crystal & symmetry & system & method & remark & result \\
\hline
TeS2 & R-3m & -2% biaxial strain in the (0001) plane & DD-PBE0 & doubtful: the step to a band edge, which was taken from another method's bands, may not hold here & computed E$_g$ 0.8 eV \\
Na$_2$SnGeCl$_6$ & No. 146 & -1.5% strain along [1-100], no Poisson relaxation & DFT-PBEsol & - & low-frequency dielectric constant 12 \\